Q: What does DFT-PBEsol give for a single Ru adatom on Cu(110) under 3% of biaxial tension (remark: not checked against measurements; the adatom is metastable, as it's lower once it enters or rearranges the surface)?
A: The surface migration energy by the hopping mechanism, easiest direction is 0.402 eV, the hopping diffusion barrier along the second easiest direction is 1.856 eV and the activation energy for adatom exchange with a surface atom is 0.356 eV.

Q: What does rev-vdW-DF2 give for a single Pt adatom on Si(111), with one H on each top Si atom (remark: the same calculation in r2SCAN+rVV10 missed its lab check on barriers; it lies within the top layers, so is no ordinary adatom)?
A: The surface migration energy by the hopping mechanism, easiest direction is 0.642 eV.

Q: What does r²SCAN+rVV10 give for a single Pt adatom on Ta(110) (remark: this method missed its lab check on barriers)?
A: The surface migration energy by the hopping mechanism, easiest direction is 0.666 eV.

Task: estimate the DFT-PBEsol result for a single Al adatom on Mo(110) (remark: the same calculation in r2SCAN+rVV10 missed its lab check on barriers).
Answer: surface migration energy by the hopping mechanism, easiest direction 0.465 eV

Q: What does r²SCAN+rVV10 give for an isolated W adatom on W(110) with 0.25 ML of Sn substituted into the surface layer (remark: not checked against measurements; the added element's arrangement is assumed)?
A: The surface migration energy by the hopping mechanism, easiest direction is 2.331 eV and the activation energy for adatom exchange with a surface atom is 2.019 eV.

Task: estimate the DFT-PBEsol result for Cu adatom on Cu(1 ML)/Ru(0001), pseudomorphic (remark: not checked against measurements; the added element's arrangement is assumed).
Answer: surface migration energy by the hopping mechanism, easiest direction 0.088 eV

Q: What does r²SCAN+rVV10 give for an isolated Co adatom on a monolayer of Cu grown pseudomorphically on Co(0001) (remark: not checked against measurements; the added element's arrangement is assumed)?
A: The surface migration energy by the hopping mechanism, easiest direction is 0.017 eV.

Q: What does r²SCAN+rVV10 give for a single Ir adatom on Ir(111) at −1.5% biaxial strain (remark: not checked against measurements)?
A: The surface migration energy by the hopping mechanism, easiest direction is 0.298 eV.

Task: estimate the DFT-PBEsol result for a single Al adatom on monolayer MoS2 under 1.5% of biaxial tension (remark: the same calculation in r2SCAN+rVV10 missed its lab check on barriers).
Answer: surface migration energy by the hopping mechanism, easiest direction 0.269 eV

Q: What does RPBE give for an individual Fe atom on an uncovered TiN(100) substrate (remark: the same calculation in r2SCAN+rVV10 missed its lab check on barriers; the program warned about an electronic state)?
A: The surface migration energy by the hopping mechanism, easiest direction is 0.409 eV.